We ran rMS-RPBEl on a neutral Ta vacancy in Ta2NbB6 (P-31m) (27-atom cell) and found that its near-Fermi-level density of states (DOS, window half-width ≈ 0.4 eV) is 0.231 states/eV per atom.
We ran PBEsol on A15 Mo3Ir and found that its near-Fermi-level density of states (DOS, window half-width ≈ 0.4 eV) is 1.088 states/eV per atom.
We ran r²SCAN on a neutral Co vacancy in Fe3Co4Si (I4/mmm) (32-atom cell) and found that its near-Fermi-level density of states (DOS, window half-width ≈ 0.4 eV) is 0.310 states/eV per atom, its spin polarisation in the vicinity of the Fermi level is -5.61 %, its total spin moment per cell is 60.36 μB and its maximum site-projected spin moment is 3.166 μB.
We ran vdW-DF2 on Au_Pd (q = 0) (4-fold site) in La2Pd3AuP4 (P-4m2, no. 115) (calculated in a cell of 40 atoms) and found that its near-Fermi-level density of states (DOS, window half-width ≈ 0.4 eV) is 0.356 states/eV per atom.
When Nb_Ti (q = 0) (site 3 of 3) in Zr2Ti3NbN6 (P3m1, no. 156) (calculated in a cell of 48 atoms) is calculated with PBEsol, the near-Fermi-level density of states (DOS, window half-width ≈ 0.4 eV) is 0.389 states/eV per atom.
We ran PBEsol on Sn_Au in Au3Cu (Pm-3m, no. 221) (substituted fraction x = 1/24) and found that its near-Fermi-level density of states (DOS, window half-width ≈ 0.4 eV) is 0.308 states/eV per atom.
When Pb_Sn (next to 6 Nb and 6 Sn) in TiNbCSn (P-6m2, no. 187) (substituted fraction x = 1/8) is calculated with LDA, the near-Fermi-level density of states (DOS, window half-width ≈ 0.4 eV) is 0.549 states/eV per atom.
We ran r2SCAN+rVV10 on Sn substituting for Se (site 4 of 4) in 6R-TaSe2 (R3m) (25% Sn) and found that its near-Fermi-level density of states (DOS, window half-width ≈ 0.4 eV) is 0.456 states/eV per atom.
When Cr6PdRh (Pm-3) is calculated with revTPSS, the near-Fermi-level density of states (DOS, window half-width ≈ 0.4 eV) is 1.307 states/eV per atom.
We ran HSE06 on dicalcium cuprate (Immm, no. 71) and found that its near-Fermi-level density of states (DOS, window half-width ≈ 0.4 eV) is 0.095 states/eV per atom.
When Au substituting for Pd in Hf2FePdCu2Al2 (Pmm2) (1 in 4) is calculated with PBEsol, the near-Fermi-level density of states (DOS, window half-width ≈ 0.4 eV) is 0.526 states/eV per atom, the total spin moment per cell is 0.000 μB and the maximum site-projected spin moment is 1.331 μB.
We ran PBEsol on O_N in YTaN2 (R-3m, no. 166) (substituted fraction x = 1/14) and found that its near-Fermi-level density of states (DOS, window half-width ≈ 0.4 eV) is 0.334 states/eV per atom.